{"compound": "PbMg2Cl6", "space_group": "P-31m, No. 162", "method": "r2SCAN+rVV10", "mh (∥ ab) [m_e]": 2.0, "hole effective mass along the c axis [m_e]": 0.79}
{"compound": "NaBa4B10O18ClF2", "space_group": "P2_1/c, No. 14", "method": "r2SCAN", "effective hole mass along a direction 6° from the a axis [m_e]": 3.1, "b-axis hole mass mh,b [m_e]": 8.0, "hole mass 6° off the ab-plane normal [m_e]": 18}
{"compound": "KAsF6", "space_group": "R-3m", "method": "r2SCAN", "mh (∥ ab) [m_e]": 3.3, "hole effective mass along the c axis [m_e]": 9.0}
{"compound": "SrHfV2O8", "space_group": "C2/m, No. 12", "method": "r2SCAN", "b-axis hole mass mh,b [m_e]": 1.3, "hole effective mass mh* at 37° from [001] [m_e]": 2.7, "valence-band hole effective mass at an angle of 37° to the reciprocal axis a* [m_e]": 9.0}
{"compound": "Rb2Pm2US6", "space_group": "C2/m, No. 12", "method": "r2SCAN+rVV10", "b-axis hole mass mh,b [m_e]": 40}
{"compound": "Na2In2SeS3", "space_group": "C2", "method": "r2SCAN+rVV10", "valence-band hole effective mass at an angle of 6° to the reciprocal axis a* [m_e]": 0.50, "b-axis hole mass mh,b [m_e]": 1.4, "hole effective mass mh* at 6° from [001] [m_e]": 1.4}
{"compound": "Ag2CuTaTe4", "space_group": "P-42m, No. 111", "method": "r2SCAN+rVV10", "mh (∥ ab) [m_e]": 0.43, "hole effective mass along the c axis [m_e]": 2.3}
{"compound": "NaCuHfSe2S", "space_group": "Cmcm, No. 63", "method": "r2SCAN", "hole effective mass along the a axis [m_e]": 0.23, "hole effective mass along the c axis [m_e]": 1.1, "b-axis hole mass mh,b [m_e]": 4.6}